| formula | system | method | remark | most negative segregation energy among the sites, from the most stable site in bulk Al (negative = attractive) [eV] |
|---|---|---|---|---|
| magnesium impurity at the Σ5 (210)[001] symmetric tilt boundary in fcc aluminum | 1.12 at/nm² of solute | r2SCAN | this method missed its lab check | -0.41 |